DFT results

Q: What does r²SCAN give for a substitutional Bi impurity at the Pd site (Bi_Pd) in L12 Cu3Pd in Pm-3m (1 in 8)?
A: The lattice constant a is 3.706 Å, the mean distance from the doped site to its 12 nearest neighbours is 2.713 Å and the change in volume per atom is 2.807 %.

Q: What does AM05 give for a substitutional Sb dopant (Sb_Fe) in bcc elemental iron in Im-3m (1 in 32) (remark: doubtful: it includes the strain energy of another functional's geometry)?
A: The substitution energy is 0.26 eV.

Q: What does PBEsol give for a neutral Sb-on-As antisite (site 2 of 3) in Al7As3Sb4 in R3m (42-atom cell, from the pure elements)?
A: The formation energy is 0.52 eV.

Q: What does HSE06 give for tetragonal Bi2LaO4I in P4/mmm?
A: The theoretical widest gap near the Fermi level is 1.966 eV and the theoretical gap between filled and empty levels is 1.966 eV.

Q: What does HSE06+D3(BJ) give for a 2D form of CDW phase of 1T-titanium(IV) selenide (2 layers)?
A: The ionization energy is 5.54 eV.

Task: estimate the BEEF-vdW result for a substitutional Au impurity at the Mg site (Au_Mg) in tetragonal magnesium dicarbide in P42/mnm (6.25% Au).
Answer: net spin moment of the cell 0.999 μB and largest spin moment on one atom 0.414 μB

Task: estimate the PBEsol result for a monoclinic MoV6(100) slab in C2/m (4.4 Å film).
Answer: surface energy 3.05 J/m²

Task: estimate the r²SCAN result for an orthorhombic PdLaMg2(100) slab in Cmcm (10.7 Å film).
Answer: surface energy 1.01 J/m²

Q: What does mBEEF give for Br substituting for Te in Zr2BTe in P63/mmc (12.5% Br)?
A: The density of states within about 0.4 eV of the Fermi level is 0.412 states/eV per atom.

Task: estimate the r²SCAN result for SnAs in P63/mmc.
Answer: density of states within about 0.2 eV of the Fermi level 0.233 states/eV per atom and mean Fermi velocity 10.90 10⁵ m/s

Task: estimate the AM05 result for monoclinic Bi2Ba4S in C2/m.
Answer: theoretical widest gap near the Fermi level 0.407 eV and theoretical gap between filled and empty levels 0.407 eV

Task: estimate the PET-MAD-S 1.6 (machine-learned potential) result for Pb substituting for Sn (site 2 of 8) in Sn8Si7C in Cm (1 in 24).
Answer: substitution energy 0.63 eV